formula  space group  method  result
Cs2PdBr3F  Amm2  r2SCAN+rVV10 shifted to the HSE06 gap  long-wavelength index of refraction 1.78; clamped-ion dielectric permittivity ε(∞) 3.16; refractive index n (λ = 589 nm) 1.83; Δn(λ → ∞) 0.240; birefringence Δn at 589 nm 0.296; Abbe number (νd) 19
AlAsTe  P213  r2SCAN shifted to the HSE06 gap  long-wavelength index of refraction 3.73; clamped-ion dielectric permittivity ε(∞) 13.9; refractive index n (λ = 589 nm) 4.99; optical absorption edge at 1 μm⁻¹ (direct transitions only) 1.93 eV; computed absorption onset energy minus bandgap 1.03 eV; optical absorption edge at 10 μm⁻¹ (direct transitions only) 2.18 eV